LDA (VWN) predicts that 3R-niobium disulphide has a near-Fermi-level density of states (DOS, window half-width ≈ 0.2 eV) of 0.941 states/eV per atom and an average v<sub>F</sub> of 2.285 10⁵ m/s.
r²SCAN predicts that Ti<sub>4</sub>GeC<sub>2</sub>S (#187) has a room-temperature resistivity of 35 micro-ohm cm.